Calculated properties

Ba2P2Zn (Ibam) / r2SCAN with spin-orbit coupling / r2SCAN spin splitting at the valence band maximum 0.000 meV / Rashba parameter at the VBM (r2SCAN) 0.00 eV Å / CBM spin splitting (r2SCAN) 0.000 meV / Rashba coupling strength α_R at the bottom of the conduction band in r2SCAN 0.00 eV Å / valley splitting at the valence band maximum (r2SCAN) 0.000 meV
KMgP (P4/nmm) / r2SCAN with spin-orbit coupling / r2SCAN spin splitting at the valence band maximum 0.000 meV / Rashba parameter at the VBM (r2SCAN) 0.00 eV Å / CBM spin splitting (r2SCAN) 0.000 meV / Rashba coupling strength α_R at the bottom of the conduction band in r2SCAN 0.00 eV Å / valley splitting at the valence band maximum (r2SCAN) 0.000 meV
CaO6Sr2U (P21/c) / r2SCAN with spin-orbit coupling / r2SCAN spin splitting at the valence band maximum 0.000 meV / Rashba parameter at the VBM (r2SCAN) 0.00 eV Å / CBM spin splitting (r2SCAN) 0.000 meV / Rashba coupling strength α_R at the bottom of the conduction band in r2SCAN 0.00 eV Å / valley splitting at the valence band maximum (r2SCAN) 0.000 meV
antifluorite Ca2Sn / r2SCAN with spin-orbit coupling / r2SCAN spin splitting at the valence band maximum 0.000 meV / Rashba parameter at the VBM (r2SCAN) 0.00 eV Å / CBM spin splitting (r2SCAN) 0.000 meV / Rashba coupling strength α_R at the bottom of the conduction band in r2SCAN 0.00 eV Å / valley splitting at the valence band maximum (r2SCAN) 0.000 meV
Ga2Ge2SnTe3 (R3m) / r2SCAN with spin-orbit coupling / r2SCAN spin splitting at the valence band maximum 8 meV / Rashba parameter at the VBM (r2SCAN) 0.36 eV Å / r²SCAN VB-edge uniaxial spin fraction 50 % / overall weight of one spin axis in the VB-edge spin texture with the r2SCAN meta-GGA 50 % / CBM spin splitting (r2SCAN) 0.000 meV
cinnabar HgTe (P3121) / r2SCAN with spin-orbit coupling / r2SCAN spin splitting at the valence band maximum 52 meV / Rashba parameter at the VBM (r2SCAN) 0.57 eV Å / r²SCAN VB-edge uniaxial spin fraction 40 % / CBM spin splitting (r2SCAN) 3 meV / Rashba coupling strength α_R at the bottom of the conduction band in r2SCAN 0.26 eV Å
Br3IPd2 (Cc) / r2SCAN with spin-orbit coupling / r2SCAN spin splitting at the valence band maximum 12 meV / Rashba parameter at the VBM (r2SCAN) 0.12 eV Å / r²SCAN VB-edge uniaxial spin fraction 62 % / overall weight of one spin axis in the VB-edge spin texture with the r2SCAN meta-GGA 51 % / CBM spin splitting (r2SCAN) 38 meV
AuI2Li (P3221) / r2SCAN with spin-orbit coupling / r2SCAN spin splitting at the valence band maximum 3 meV / CBM spin splitting (r2SCAN) 3 meV / Rashba coupling strength α_R at the bottom of the conduction band in r2SCAN 0.12 eV Å / proportion of conduction band edge spin polarization along one axis, r2SCAN meta-GGA 42 % / overall weight of one spin axis in the CB-edge spin texture with the r2SCAN meta-GGA 42 %
CaI3Tl (Cmcm) / r2SCAN with spin-orbit coupling / r2SCAN spin splitting at the valence band maximum 0.000 meV / Rashba parameter at the VBM (r2SCAN) 0.00 eV Å / CBM spin splitting (r2SCAN) 0.000 meV / Rashba coupling strength α_R at the bottom of the conduction band in r2SCAN 0.00 eV Å / valley splitting at the valence band maximum (r2SCAN) 0.000 meV
Ca2Pb (Fm-3m) / r2SCAN with spin-orbit coupling / r2SCAN spin splitting at the valence band maximum 0.000 meV / Rashba parameter at the VBM (r2SCAN) 0.00 eV Å / CBM spin splitting (r2SCAN) 0.000 meV / Rashba coupling strength α_R at the bottom of the conduction band in r2SCAN 0.00 eV Å / valley splitting at the valence band maximum (r2SCAN) 0.000 meV
K2LuTe2Cl (P63/mmc) / r2SCAN with spin-orbit coupling / r2SCAN spin splitting at the valence band maximum 0.000 meV / Rashba parameter at the VBM (r2SCAN) 0.00 eV Å / CBM spin splitting (r2SCAN) 0.000 meV / Rashba coupling strength α_R at the bottom of the conduction band in r2SCAN 0.00 eV Å / valley splitting at the valence band maximum (r2SCAN) 0.000 meV
InS4Tl3 (P-3m1) / r2SCAN with spin-orbit coupling / r2SCAN spin splitting at the valence band maximum 0.000 meV / Rashba parameter at the VBM (r2SCAN) 0.00 eV Å / CBM spin splitting (r2SCAN) 0.000 meV / Rashba coupling strength α_R at the bottom of the conduction band in r2SCAN 0.00 eV Å / valley splitting at the valence band maximum (r2SCAN) 0.000 meV
BrIrTe (P3m1) / r2SCAN with spin-orbit coupling / r2SCAN spin splitting at the valence band maximum 216 meV / CBM spin splitting (r2SCAN) 136 meV / valley splitting at the valence band maximum (r2SCAN) 216 meV
As4BaSn4Sr (P-3m1) / r2SCAN with spin-orbit coupling / r2SCAN spin splitting at the valence band maximum 0.000 meV / Rashba parameter at the VBM (r2SCAN) 0.00 eV Å / CBM spin splitting (r2SCAN) 0.000 meV / Rashba coupling strength α_R at the bottom of the conduction band in r2SCAN 0.00 eV Å / valley splitting at the valence band maximum (r2SCAN) 0.000 meV
RbPbF3 (Pnma) / r2SCAN with spin-orbit coupling / r2SCAN spin splitting at the valence band maximum 0.000 meV / Rashba parameter at the VBM (r2SCAN) 0.00 eV Å / CBM spin splitting (r2SCAN) 0.000 meV / Rashba coupling strength α_R at the bottom of the conduction band in r2SCAN 0.00 eV Å / valley splitting at the valence band maximum (r2SCAN) 0.000 meV
AgCl6V (R-3) / r2SCAN with spin-orbit coupling / r2SCAN spin splitting at the valence band maximum 0.000 meV / Rashba parameter at the VBM (r2SCAN) 0.00 eV Å / CBM spin splitting (r2SCAN) 0.000 meV / Rashba coupling strength α_R at the bottom of the conduction band in r2SCAN 0.00 eV Å / valley splitting at the valence band maximum (r2SCAN) 0.000 meV
Cs2KSb (F-43m) / r2SCAN with spin-orbit coupling / r2SCAN spin splitting at the valence band maximum 3 meV / Rashba parameter at the VBM (r2SCAN) 0.14 eV Å / CBM spin splitting (r2SCAN) 0.000 meV / Rashba coupling strength α_R at the bottom of the conduction band in r2SCAN 0.00 eV Å / valley splitting at the valence band maximum (r2SCAN) 0.000 meV
CsRbTe (Pnma) / r2SCAN with spin-orbit coupling / r2SCAN spin splitting at the valence band maximum 0.000 meV / Rashba parameter at the VBM (r2SCAN) 0.00 eV Å / CBM spin splitting (r2SCAN) 0.000 meV / Rashba coupling strength α_R at the bottom of the conduction band in r2SCAN 0.00 eV Å / valley splitting at the valence band maximum (r2SCAN) 0.000 meV
CsIO3 (R3m) / r2SCAN with spin-orbit coupling / r2SCAN spin splitting at the valence band maximum 22 meV / Rashba parameter at the VBM (r2SCAN) 0.25 eV Å / r²SCAN VB-edge uniaxial spin fraction 50 % / overall weight of one spin axis in the VB-edge spin texture with the r2SCAN meta-GGA 50 % / CBM spin splitting (r2SCAN) 57 meV
NbO5PbTl3 (Cm) / r2SCAN with spin-orbit coupling / r2SCAN spin splitting at the valence band maximum 2 meV / Rashba parameter at the VBM (r2SCAN) 0.06 eV Å / r²SCAN VB-edge uniaxial spin fraction 55 % / overall weight of one spin axis in the VB-edge spin texture with the r2SCAN meta-GGA 55 % / CBM spin splitting (r2SCAN) 2 meV
HgO2Tl2 (C2/m) / r2SCAN with spin-orbit coupling / r2SCAN spin splitting at the valence band maximum 0.000 meV / Rashba parameter at the VBM (r2SCAN) 0.00 eV Å / CBM spin splitting (r2SCAN) 0.000 meV / Rashba coupling strength α_R at the bottom of the conduction band in r2SCAN 0.00 eV Å / valley splitting at the valence band maximum (r2SCAN) 0.000 meV
BiLaO2Te (Cmcm) / r2SCAN with spin-orbit coupling / r2SCAN spin splitting at the valence band maximum 0.000 meV / Rashba parameter at the VBM (r2SCAN) 0.00 eV Å / CBM spin splitting (r2SCAN) 0.000 meV / Rashba coupling strength α_R at the bottom of the conduction band in r2SCAN 0.00 eV Å / valley splitting at the valence band maximum (r2SCAN) 0.000 meV
AuBi2LiSe4 (C2/c) / r2SCAN with spin-orbit coupling / r2SCAN spin splitting at the valence band maximum 0.000 meV / Rashba parameter at the VBM (r2SCAN) 0.00 eV Å / CBM spin splitting (r2SCAN) 0.000 meV / Rashba coupling strength α_R at the bottom of the conduction band in r2SCAN 0.00 eV Å / valley splitting at the valence band maximum (r2SCAN) 0.000 meV
InRb3Sn4 (Cmcm) / r2SCAN with spin-orbit coupling / r2SCAN spin splitting at the valence band maximum 0.000 meV / Rashba parameter at the VBM (r2SCAN) 0.00 eV Å / CBM spin splitting (r2SCAN) 0.000 meV / Rashba coupling strength α_R at the bottom of the conduction band in r2SCAN 0.00 eV Å / valley splitting at the valence band maximum (r2SCAN) 0.000 meV